r²SCAN+rVV10 predicts that a top Ga atom (originally bonded to 3 O) carrying 1 tfac (the surface has 1 H on its O atoms; tfac = trifluoroacetylacetonate) on clean β-Ga2O3(010) surface (1.37 nm² cell) (remark: a state may be metastable; the surface is metastable, as it has a lower form) has a distance the Ga atom is displaced outwards of 0.38 Å.